Simulation summary

Formula & Space group & Theory & Result \\
\hline
BiCuIrO$_5$ & P$\bar{1}$, no. 2 & r²SCAN+U & electrons per atom (filled shells, Ir 5d) 6.5; band centre from the Fermi level (filled shells, Ir 5d) -4.02 eV; electrons per atom (filled shells, O 2p) 4.9; band centre from the Fermi level (filled shells, O 2p) -4.28 eV \\
SrAg4As2 & P42/mnm & r²SCAN & electrons per atom (filled shells, Ag 4d) 9.9; band centre from the Fermi level (filled shells, Ag 4d) -4.89 eV; electrons per atom (filled shells, As 4s) 1.8; band centre from the Fermi level (filled shells, As 4s) -11.05 eV; electrons per atom (filled shells, As 4p) 4.4; band centre from the Fermi level (filled shells, As 4p) -2.88 eV \\
Sb$_3$Te$_2$S & P$\bar{3}$m1, no. 164 & r²SCAN+rVV10 & electrons per atom (filled shells, Te 5p) 4.2; band centre from the Fermi level (filled shells, Te 5p) -3.23 eV; electrons per atom (filled shells, S 3p) 4.6; band centre from the Fermi level (filled shells, S 3p) -3.77 eV \\
RhAuIn$_2$ & P4/mmm, no. 123 & r²SCAN & electrons per atom (filled shells, Rh 4d) 8.5; band centre from the Fermi level (filled shells, Rh 4d) -2.45 eV; electrons per atom (filled shells, Au 5d) 9.6; band centre from the Fermi level (filled shells, Au 5d) -5.12 eV; electrons per atom (filled shells, In 5s) 1.0; band centre from the Fermi level (filled shells, In 5s) -6.84 eV \\
ScTi$_2$Mo & P4/mmm, no. 123 & r²SCAN & electrons per atom (filled shells, Sc 3d) 1.8; band centre from the Fermi level (filled shells, Sc 3d) -1.09 eV; electrons per atom (filled shells, Ti 3d) 2.9; band centre from the Fermi level (filled shells, Ti 3d) -1.32 eV; electrons per atom (filled shells, Mo 4d) 5.5; band centre from the Fermi level (filled shells, Mo 4d) -1.81 eV \\
C$_{10}$H$_{12}$ClF$_6$N$_4$OPPtS & P$\bar{1}$, no. 2 & r²SCAN+rVV10 & electrons per atom (filled shells, Pt 5d) 8.6; band centre from the valence band top (filled shells, Pt 5d) -1.70 eV; electrons per atom (filled shells, C 2p) 2.7; band centre from the valence band top (filled shells, C 2p) -5.04 eV; electrons per atom (filled shells, P 3p) 0.8; band centre from the valence band top (filled shells, P 3p) -7.49 eV \\
MgAgIn2 & R-3m & r²SCAN & electrons per atom (filled shells, Ag 4d) 9.8; band centre from the Fermi level (filled shells, Ag 4d) -5.15 eV; electrons per atom (filled shells, In 5s) 1.4; band centre from the Fermi level (filled shells, In 5s) -5.29 eV; electrons per atom (filled shells, In 5p) 2.4; band centre from the Fermi level (filled shells, In 5p) -3.16 eV \\
MnPd14Te & Amm2 & r²SCAN & electrons per atom (filled shells, Te 5p) 3.8; band centre from the Fermi level (filled shells, Te 5p) -5.75 eV \\
Mn2C & Pnnm & r²SCAN & electrons per atom (filled shells, Mn 3d) 5.6; band centre from the Fermi level (filled shells, Mn 3d) -2.56 eV; electrons per atom (filled shells, C 2p) 3.5; band centre from the Fermi level (filled shells, C 2p) -5.16 eV \\
lanthanum borogermanate stillwellite & P3$_1$, no. 144 & r²SCAN & electrons per atom (filled shells, Ge 4p) 1.0; band centre from the valence band top (filled shells, Ge 4p) -4.04 eV; electrons per atom (filled shells, B 2p) 1.0; band centre from the valence band top (filled shells, B 2p) -5.58 eV; electrons per atom (filled shells, O 2p) 4.9; band centre from the valence band top (filled shells, O 2p) -2.59 eV \\
V$_2$Mo$_2$Al$_3$ & R$\bar{3}$m, no. 166 & r²SCAN & electrons per atom (filled shells, V 3d) 3.9; band centre from the Fermi level (filled shells, V 3d) -1.51 eV; electrons per atom (filled shells, Mo 4d) 5.5; band centre from the Fermi level (filled shells, Mo 4d) -2.04 eV; electrons per atom (filled shells, Al 3p) 2.3; band centre from the Fermi level (filled shells, Al 3p) -3.45 eV \\
LaZrTaIr$_2$ & I$\bar{4}$m2, no. 119 & r²SCAN & electrons per atom (filled shells, Ta 5d) 3.9; band centre from the Fermi level (filled shells, Ta 5d) -2.59 eV; electrons per atom (filled shells, Ir 5d) 7.9; band centre from the Fermi level (filled shells, Ir 5d) -3.40 eV \\